Simulation summary

| Formula | Symmetry | System | Theory | Remark | Valence band maximum below the vacuum level [eV] |
|---|---|---|---|---|---|
| Mo2SSe2Te | C2/m | sheet, 1 layer | MGGAC | doubtful | 5.35 |
| ordered GaTe₀.₅S₀.₅ | - | two-dimensional structure | PBEsol | doubtful | 4.75 |
| ZrI₂ (zirconium(II) iodide) | - | sulfur at the iodine position (SI) (site 1 of 2) in a sheet, substituted fraction x = 1/24 | HSE06 | doubtful | 4.32 |
| perovskite InCrO₃ | - | (001) face, film 5.2 angstroms in thickness | HSE06 | not the ground state | 6.33 |
| orthorhombic ordered AlP₀.₅As₀.₅ | Pca2₁ | (100) face, film 13.6 angstroms in thickness | r²SCAN | - | 5.74 |
| Cs4BeP2 | R-3m | (11-20) surface, 9.0 Å film | HSE06 | - | 2.52 |
| orthorhombic ordered MoS₁.₅Se₀.₅ | Pmc2₁ | two-dimensional structure, 3 layers thick | r²SCAN+D3(BJ) | doubtful | 5.89 |
| rhombohedral LuBiO₂ | R3̄m | (112̄0) face, film 6.8 angstroms in thickness | r²SCAN | - | 2.80 |
| CsAuTe | - | (001)-oriented film, about 14 Å thick, with rubidium in place of the outermost cesium | PBEsol | - | 3.76 |
| rhombohedral HgBiAs | R3m | (112̄0) face, film 8.0 angstroms in thickness | PBEsol | - | 4.45 |
| KBaHgSb | F-43m | (110) surface, 14.4 Å film | r²SCAN+rVV10 | - | 3.12 |
| SiS | Cmc21 | sheet, 4 layers | r²SCAN | doubtful: the cells may differ in a second way, such as a distortion that only some of them made, so their differences needn't come from the stated change | 5.05 |
| trigonal Mg₂HgZnTe₄ | P3m1 | (112̄0) face, film 4.5 angstroms in thickness | r²SCAN | - | 5.92 |
| Ba2CdBi2 | Cmc21 | (100) surface, 7.5 Å film | HSE06 | - | 3.78 |
| SrYAuSe₃ | - | (010)-oriented film, roughly 8 angstroms thick, using the ordered phase's crystallographic axes, outermost selenium atoms replaced by tellurium | LDA | - | 5.35 |
| Bi3Sb3S2Te7 | P1 | sheet, 1 layer | r²SCAN+D4 | doubtful | 5.33 |
| SnSi8C | R3m | (11-20) surface, 7.5 Å film | HISS | - | 5.40 |
| rhombohedral CdSnCl₆ | R3̄ | (112̄0) face, film 9.4 angstroms in thickness | revTPSS | - | 7.65 |
| orthorhombic YBO₂Se | Cmc2₁ | (100) face, film 11.2 angstroms in thickness | TASK | - | 5.26 |
| monoclinic SrMn₂F₆ | C2/m | (010) face, film 4.1 angstroms in thickness | r²SCAN+rVV10 | not the ground state | 5.30 |
| orthorhombic MgHgZnS₃ | Imm2 | (010) face, film 8.0 angstroms in thickness | PBEsol | - | 5.83 |
| chalcopyrite-ordered GaAs₀.₅Sb₀.₅ | - | (110) face, film 4.2 angstroms in thickness | HSE06 | - | 5.42 |
| Bi2S2Te | R-3m | sheet, 1 layer | PBEsol+D3(BJ) | - | 6.16 |
| Sr2N2Cl | C2/c | (010) surface, 8.1 Å film | PBEsol | - | 1.83 |
| CuGaTe2 | - | (110) film, about 8 Å thick, with S for the outermost Te | HSE06 | - | 5.56 |
| Pb₈S₄Te₃Se | - | two-dimensional structure | r²SCAN | doubtful | 4.38 |
| monoclinic CaInO₂Cl | C2/m | (100) face, film 5.4 angstroms in thickness | r²SCAN | - | 6.90 |
| TaVO5 | P4/n | (100) surface, 13.6 Å film | sX-LDA | - | 8.84 |
| Ruddlesden-Popper Ba₂ZrO₄ | I4/mmm | (100) face, film 10.4 angstroms in thickness | SOGGA | - | 3.69 |
| low-cristobalite aluminum orthophosphate | C222₁ | (110) face, film 10.2 angstroms in thickness | LAK | - | 8.52 |
| orthorhombic Cs₃VO₂S₂ | Imm2 | (100) face, film 16.3 angstroms in thickness | PBEsol | - | 4.05 |
| monoclinic AsSeCl | C2/m | two-dimensional structure, 2 layers thick | PBEsol+D3 | - | 5.74 |